Calculated properties

Compound  Case  Functional  Remark  Initial-state contribution to the Zn 1s binding energy shift from the average over Zn atoms in the defect-free film [eV]  Zn 1s binding energy shift in the initial-state approximation, relative to the same atom without the defect [eV]
a-InGaZnO$_{4}$ (low density, 4.75 g/cc)  Zn atom (bonded to 4 O; 2.96 Å from the defect) at an O vacancy holding one H (charge -1; as H on metal; the missing O was bonded to 2 In and 1 Ga; nearest metals Ga at 1.7 Å, In at 2.6 Å, Ga at 3.2 Å, Zn at 3.3 Å and In at 3.5 Å)  r2SCAN meta-GGA  not checked against measurements; a learned potential made the glass; it may ionize in a larger cell; metals trap two of the electrons, and in HSE06 such forms are almost never as stable as charge +1; without the cell's charged background, about 0.2 eV higher per unit of positive charge; with the core hole its sign may differ  -0.50  0.06